* cubic La3SnO [Pm-3m]: HSE12s V/N 25.8 Å³ per atom
* hexagonal LiMgBi [P63mc]: r²SCAN+D3(BJ) V/N 25.0 Å³ per atom
* monoclinic InGa2P2Sb [Cm]: MACE-MPA-0 (machine-learned potential) V/N 25.8 Å³ per atom
* trigonal Si3C [P-3m1]: vdW-DF2 V/N 15.9 Å³ per atom
* AuP2 [P21/c]: DFT-PBEsol V/N 18.5 Å³ per atom
* tetragonal CoAlGe [P4/nmm]: r²SCAN+rVV10 V/N 14.0 Å³ per atom
* CsKGaInCl6 [R3]: PET-MAD-S 1.6 (machine-learned potential) V/N 29.9 Å³ per atom
* chalcopyrite zinc tin diphosphide: DFT-r2SCAN V/N 22.6 Å³ per atom